Q: What does r²SCAN give for amorphous Mg0.7Si0.3O1.3 on Si (remark: a learned potential made the glass; this method failed its lab check)?
A: The insulator density is 2.801 g/cm³ and the insulator's optical permittivity is 2.596.

Q: What does r²SCAN give for amorphous MgO on AlGaAs2 (remark: a learned potential made the glass; this method failed its lab check)?
A: The insulator density is 2.906 g/cm³ and the insulator's optical permittivity is 2.899.

Q: What does r²SCAN give for amorphous Y0.9Ti0.1O0.94N0.4 on monolayer WSe2 (remark: a learned potential made the glass; this method failed its lab check)?
A: The insulator density is 4.872 g/cm³ and the insulator's optical permittivity is 4.629.

Q: What does r²SCAN give for the a-Ti₀.₆B₀.₄O₁.₈–GaN interface (remark: a learned potential made the glass)?
A: The insulator density is 2.600 g/cm³ and the insulator's optical permittivity is 3.534.

Task: estimate the r²SCAN result for amorphous Hf1O1.71N0.19 on monolayer MoS2 (remark: a learned potential made the glass; this method failed its lab check).
Answer: insulator density 9.211 g/cm³ and insulator's optical permittivity 4.431

Q: What does r²SCAN give for the a-Mg₀.₉Hf₀.₁O₀.₉₄N₀.₁–GaN interface (remark: a learned potential made the glass)?
A: The insulator density is 3.842 g/cm³ and the insulator's optical permittivity is 3.241.

Q: What does r²SCAN give for the a-Ga₀.₇La₀.₃O₁.₂₉N₀.₁₄–GaN interface (remark: a learned potential made the glass)?
A: The insulator density is 5.385 g/cm³ and the insulator's optical permittivity is 3.772.

Task: estimate the r²SCAN result for amorphous Hf0.8Al0.2O1.9 on 4H-SiC (remark: a learned potential made the glass).
Answer: insulator density 7.823 g/cm³ and insulator's optical permittivity 3.777

Q: What does r²SCAN give for the a-Al₀.₅In₀.₅O₁.₂₉N₀.₁₄–GaN interface (remark: a learned potential made the glass)?
A: The insulator density is 4.964 g/cm³.

Task: estimate the r²SCAN result for amorphous Zn0.8Ti0.2O1.2 on GaN (remark: a learned potential made the glass).
Answer: insulator density 4.894 g/cm³ and insulator's optical permittivity 4.154

Q: What does r²SCAN give for the a-Ba₀.₅Zr₀.₅O₁.₂₉N₀.₁₄–4H-SiC interface (remark: a learned potential made the glass)?
A: The insulator density is 5.002 g/cm³ and the insulator's optical permittivity is 3.791.

Task: estimate the r²SCAN result for the a-Zr₀.₈Hf₀.₂O₂–InAs interface (remark: a learned potential made the glass; this method failed its lab check).
Answer: insulator density 6.106 g/cm³ and insulator's optical permittivity 4.510

Task: estimate the r²SCAN result for the a-Si₀.₈Ti₀.₂O₁.₇₁N₀.₁₉–4H-SiC interface (remark: a learned potential made the glass).
Answer: insulator density 2.420 g/cm³ and insulator's optical permittivity 2.640

Q: What does r²SCAN give for the a-Be₂Y₂O₅–single-layer WSe₂ interface (remark: a learned potential made the glass; this method failed its lab check)?
A: The insulator density is 4.353 g/cm³ and the insulator's optical permittivity is 3.491.

Q: What does r²SCAN give for the a-BO₁.₂₉N₀.₁₄–Si interface (remark: a learned potential made the glass; this method failed its lab check)?
A: The insulator density is 1.561 g/cm³ and the insulator's optical permittivity is 2.032.

Q: What does r²SCAN give for amorphous P0.5Ti0.5O1.93N0.21 on GaN (remark: a learned potential made the glass)?
A: The insulator density is 2.525 g/cm³ and the insulator's optical permittivity is 3.133.